Simulation summary

ωB97M-V//r2SCAN+rVV10 gives atomic N adsorbed on bare 4H-SiC(11-20) (coverage 0.93 per nm²) (remark: the same calculation in r2SCAN+rVV10 missed its lab check; a bond of the surface opens) an adsorption energy (negative if bound) of -4.41 eV and an adsorption energy (against half a free N2 molecule) of 0.60 eV. PBEsol on HSE06 geometries gives Sc on Al's site in alpha-Al2O3 (R-3c) (charge -1, spin 1/2, about C1 symmetry, nucleus: O with 4 Al at 1.85 to 1.97 Å, 3.32 Å from the atom with the most spin, mean of 2 alike) an isotropic ¹⁷O hyperfine coupling a of -37.3 MHz, an axial ¹⁷O hyperfine coupling b (A∥ = a + 2b) of -0.75 MHz, a quadrupole coupling eQVzz/h of ¹⁷O of 2.08 MHz and a net spin on the atom (in its Voronoi cell) of 0.021 electrons. TASK gives a-HfO2/a-SiO2 interface with a nearby oxygen vacancy (0.3 Å into the amorphous HfO2 from interface 1) (remark: one site in one model; the glass itself may hold the carrier; the same calculation in HSE06 missed its lab check) a transition level above valence band of amorphous HfO2 (0/-1) of 4.37 eV and a transition level above valence band of amorphous HfO2 (-1/-2) of 4.62 eV. PBEsol + non-self-consistent spin-orbit coupling on rescaled r2SCAN geometries predicts that a free-standing (0001) slab, 1.31 nm thick, of TaSi2 (P6_222) (6 atomic layers, 300 K, current along [11-20]) (remark: not checked against measurements) has a ballistic conductance per width (Fermi level shifted by -0.2 eV) of 8.57 G₀/nm, a ballistic conductance per width (Fermi level shifted by -0.1 eV) of 8.28 G₀/nm, a ballistic conductance per width (Fermi level shifted by +0.1 eV) of 8.72 G₀/nm and a ballistic conductance per width (Fermi level shifted by +0.2 eV) of 8.04 G₀/nm. PBE0-D3(BJ)//ωB97X-D3(BJ) gives the product-side complex on the gas-phase ligand-exchange pathway from In(CH3)F2 + Al(CH3)3 to In(CH3)2F + Al(CH3)2F (singlet) (remark: not checked against measurements) an enthalpy at 298 K relative to the separated reactants of -315.3 kJ/mol. DFT-PBEsol predicts that Ag grain-boundary diffusion in the Σ = 11 (113)[1-10] symmetric tilt GB of FCC Rh (remark: the same calculation in r2SCAN missed its lab check) has a segregation energy from its most stable site in bulk Rh (negative if bound) of -0.35 eV. DFT-r2SCAN gives InAs (F-43m) (in compression along [110], other stresses relaxed) a lowest phonon frequency (over a small supercell's wavevectors without the translations, negative if imaginary, at 12% compressive strain) of 0.94 THz. DFT-r2SCAN predicts that a Ta atom (bonded to 5 N at 2.18 to 2.30 Å, 1 O at 2.41 Å and 1 Ta at 2.81 Å; in the electrode's outer plane) in a stack of TaN(001)/a-Al2O3/TaN(001) MIM structure (remark: one small model of the interface; the stack has a lower, rebuilt form) has a Bader charge of Ta (ground state) of 1.83 e. DFT-r2SCAN gives P vacancy (V_P) near the heterojunction of pseudomorphic In0.5Ga0.5As with InP(001) (2.3 Å into the InP from interface 1, at a site bonded to 4 In) (remark: one site in one model; shallow levels aren't counted) a stable charge across the gap of In0.5Ga0.5As of 1 e. harmonic transition-state theory on optB88-vdW//rev-vdW-DF2 gives the reaction Ru(hfac)2(CO)2* → Ru(hfac)2(CO)* + CO* on Ru(0001) precovered with 5.0 H per nm² (1.59 nm² cell, hfac: hexafluoroacetylacetonate) (remark: the same calculation in rev-vdW-DF2 missed its lab check on clean surfaces' barriers; the search may have missed a lower arrangement of the layer; any barrier to entering the layer is left out; may be too fast, as any rise to the separated fragments isn't counted) a log10 of the reaction probability per collision from the gas (300 °C, if the layer doesn't block it) of 0.0. DFT (LDA) predicts that 6-layer MoS2 in the AbA–BcB–CaC–AbA–BcB–AbA stacking order (bottom to top) (sites lettered from the bottom, anions in capitals) (remark: not checked against measurements) has a mean electrostatic potential at layer 2's atoms minus layer 1's (from the bottom) of -68.9 mV, a mean electrostatic potential at layer 3's atoms minus layer 2's (from the bottom) of -83.3 mV, a mean electrostatic potential at layer 4's atoms minus layer 3's (from the bottom) of -83.2 mV, a mean electrostatic potential at layer 5's atoms minus layer 4's (from the bottom) of -80.6 mV and a mean electrostatic potential at layer 6's atoms minus layer 5's (from the bottom) of 66.3 mV. LAK on r2SCAN geometries gives an O atom (bonded to 3 In at 2.06 to 2.12 Å) (the lower in coupling of 2 such) in amorphous In2O3 (a-In2O3) (defect-free, quenched sample 6) (remark: such values missed their lab check; a learned potential made the glass) a quadrupole coupling C_Q of ¹⁷O of 4.67 MHz. ωB97X-D3(BJ) gives the first-order saddle point on the gas-phase protolysis pathway from GeH3I + HI to GeH2I2 + H2 (singlet path) a H-H distance (forming bond) of 0.88 Å and a H-H Mayer bond order (forming bond) of 0.51. RPBE//rev-vdW-DF2 predicts that the surface reaction H2O* + I* → HI* + OH* on the Si-terminated Mo5Si3(110) surface has an activation barrier from the separately adsorbed reactants of 1.07 eV. DD-r2SCAN gives a defect pair of a Si dopant on a Hf site and a C dopant on an O site in monoclinic HfO2 (P2_1/c) (on the O site with 4 Hf neighbours at a mean 2.20 Å, net spin 0 μB at charge 0 and 1 μB at charge -1) (remark: it has rearranged away from the named sites; one charge is never the lowest (negative U); a lower electronic state was found; such values missed their lab check) a vertical emission energy if radiative (electron capture at charge 0) of 0.09 eV and a vertical photoionization energy (electron release from charge -1) of 5.02 eV. r2SCAN with semicore states predicts that an O atom (bonded to 1 In and 2 Ga at 1.82 to 2.23 Å) in amorphous ternary oxide containing indium and gallium in a mole ratio of 1 to 5 (defect-free, quenched sample 5) (remark: such values missed their lab check; a learned potential made the glass) has a quadrupole coupling C_Q of ¹⁷O of 5.78 MHz. LAK on r2SCAN geometries gives P-site-doped AlP (F-43m) with 3.8×10²⁰ S atoms per cm³ (1.56% of that sublattice) (periodic array of neutral dopants, at the undoped r2SCAN lattice, no spin-orbit coupling) (remark: not checked against measurements) a Fermi level above the conduction band edge (undoped host with as many electrons in jellium) of 0.214 eV. rev-vdW-DF2 gives the reaction Al(CH3)2Cl* → Al(CH3)Cl* + CH3* on Al/Ni-terminated NiAl(110) precovered with 7.5 Cl per nm² (0.94 nm² cell) (remark: this method missed its lab check on clean surfaces' barriers; the layer rearranges into a higher form than its reference, and a lower one may exist; an adsorbed state may be short-lived; only an estimate, as no saddle converged) an activation barrier from the adsorbed reactant of 0.70 eV. RPBE gives an unsaturated bond on a Ga atom bonded to three N atoms, close to the interface of SiO2 on the polar faces of Al0.25Ga0.75N (0.6 Å into the Al0.25Ga0.75N from interface 1, the metal face, (0001), of Al0.25Ga0.75N against SiO2, total charge 0, reaction: among the atoms of Ga• + H2S, a step that breaks Ga-O and S-H and forms Al-S, Ga-O and O-H) (remark: one path at one site in one model; a more direct path may be much lower; not checked against measurements) a forward barrier of 0.88 eV and a reverse barrier of 1.21 eV. DFT-r2SCAN gives an O atom (bonded to 1 In and 2 Ga; 3.90 Å from the defect) at interstitial H (charge -1; as a hydroxyl; nearest metals Zn at 2.3 Å, Ga at 2.5 Å, In at 2.7 Å, In at 3.0 Å and Ga at 3.1 Å) in amorphous oxide with a metal composition of In:Ga:Zn = 2:3:1 (remark: not checked against measurements; a learned potential made the glass; it may ionize in a larger cell; metals trap two of the electrons, and in HSE06 such forms are almost never as stable as charge +1; includes a lasting rearrangement of the glass; without the cell's charged background, about 0.2 eV higher per unit of positive charge; with the core hole its sign may differ) an initial-state O 1s binding-energy shift (relative to its element's mean in the defect-free film) of 0.14 eV and an initial-state O 1s binding-energy shift (relative to the same atom without the defect) of 0.07 eV. DFT-HSE06 gives a defect pair of a lattice vacancy and a substitutional Te atom in Si (charge 0, spin 1, about C3v symmetry) (remark: the ground state is unsure) a net spin on all the Si atoms of 1.97 electrons and a net spin on all the Te atoms of 0.03 electrons. r2SCAN+rVV10 gives rocksalt-structured ZnO with substitutional Y (8.33% of cation sites) and charge-compensating cation vacancies (4.17% of cation sites) (stress-free, one quasi-random Zn42Y4O48 cell) an effective coordination number of Zn of 5.8, a mean bond length of Zn of 2.126 Å, an effective coordination number of Y of 5.7, a mean bond length of Y of 2.236 Å, an effective coordination number of O of 5.6 and a mean bond length of O of 2.134 Å. ωB97M-V//ωB97X-D3(BJ) gives the gas-phase dissociation MgCp(NHtBu)⁺ → Mg(NHtBu)⁺ (rearranged) + Cp (remark: not checked against measurements) a dissociation energy at 0 K of 2.99 eV. r2SCAN-D4/SMD//B3LYP-D4 with 12 explicit outer waters predicts that the ligand-exchange equilibrium [Ce(H2O)8]³⁺ + SO3²⁻ ⇄ [Ce(SO3)(H2O)7]⁺ + H2O in aqueous medium (ligand, in any protonation state: sulfite) (remark: the same calculation in ωB97M-V/SMD missed its lab check; the method's mean absolute error on like measurements is 2.9 log units; Ce's f orbital was held fixed, which can move it by several kJ/mol) has a log10 of the binding constant at 25 °C of 6.3.